Compound  Symmetry  Functional  Formation energy per atom [eV atom⁻¹]
Ca2Pd4AlGe3 (calcium palladium aluminum germanide)  P-4m2  DFT (r2SCAN)  -0.75
Li2MgPt2Si2 (lithium magnesium platinum silicide)  R-3m  DFT (r2SCAN)  -0.74
Ca3Mg3In2Ga intermetallic  P-62m  DFT (r2SCAN)  -0.41
V2RhPt  Cmmm  DFT (r2SCAN)  -0.53
Y2Fe14Ga3C2 (yttrium iron gallium carbide)  C2/m  DFT (r2SCAN)  -0.11
K2LaAcTe4 (potassium lanthanum actinium telluride)  P2/m  r2SCAN+rVV10  -1.75
NaCu3O2 (sodium copper oxide)  Ibam  DFT (r2SCAN)  -0.77
CaAsO2Br  P21/m  DFT (r2SCAN)  -2.05
La3NiCu intermetallic  C2/m  DFT (r2SCAN)  -0.15
C13H13NO3  P-1  r2SCAN+rVV10  -0.24
Rb3Nd2SmTe6 (rubidium neodymium samarium telluride)  C2/m  r2SCAN+rVV10  -1.67
Cs3TlCe2S6 (cesium thallium cerium sulfide)  C2/m  r2SCAN+rVV10  -1.67
RbYbCoO3  Cmcm  r2SCAN+U  -2.21
K2MnCl4 (potassium tetrachloromanganate(II))  P21/c  r2SCAN+U+rVV10  -1.98
Pt4GaAl3  R3  DFT (r2SCAN)  -1.00
C7H11N3O4  P21  r2SCAN+rVV10  -0.26
Zr2Pt9Au intermetallic  P4/mmm  DFT (r2SCAN)  -0.76
Rb4ScPu3Se8 (rubidium scandium plutonium selenide)  R-3m  r2SCAN+rVV10  -1.83
CeMn2I8 (cerium manganese iodide)  C2/m  r2SCAN+U+rVV10  -0.96
RbEu(SO4)2  C2/c  DFT (r2SCAN)  -2.13
Li2P3 (lithium phosphide)  C2/m  DFT (r2SCAN)  -0.52
V(CN2)F  Cmcm  r2SCAN+rVV10  -1.03
Hf4SnC2P  P-6m2  DFT (r2SCAN)  -1.04
NiPd6Al intermetallic  Cmmm  DFT (r2SCAN)  -0.30